Q: What does DFT-r2SCAN give for hcp Ru(10-10) with an ordered adlayer of one O atom per primitive surface cell (cut with its top layer 0.78 Å above the next, primitive surface cell) (remark: the layer's order was imposed)?
A: The mean Ru-O bond length at the interface with the substrate, added-atom bonds only is 2.00 Å.